indium(III) arsenide by revPBE (remark: doubtful) -> highest Gamma-point phonon wavenumber of the calculated cell 192.3 cm-1
GaGeLi in P6₃mc, No. 186, (112̄0)-oriented surface, 10.5 Å thick by GGA-PBEsol -> work function Φ 4.14 eV
Cl₁₂Cs₃Pt₂Rb in P4̄m2, No. 115 by GGA-PBE -> theoretical band-gap energy 1.99 eV
Ru2Br3I3 in Amm2 by GGA-PBE (remark: doubtful: it includes the strain energy of another functional's geometry) -> enthalpy of formation -0.30 eV per atom
ordered SrSe₀.₇₅S₀.₂₅ in Pm3̄m, No. 221 by GGA-PBEsol (remark: doubtful: it includes the strain energy of another functional's geometry) -> energy relative to the composition-weighted average of SrSe and SrS in their Fm3̄m forms 10.27 meV atom⁻¹
ordered In₀.₇₅Al₀.₂₅P in P3m1, No. 156, (112̄0)-oriented surface, 8.1 Å thick by HSE06@PBE -> VBM depth below vacuum 5.89 eV
AgBr₄Sc in P2/m, No. 10 by PBE+D3(BJ) -> theoretical band-gap energy 1.34 eV
NiPtTe₂ in P3̄m1, No. 164 by optB88-vdW (remark: doubtful: it includes the strain energy of another functional's geometry) -> enthalpy of formation -0.02 eV per atom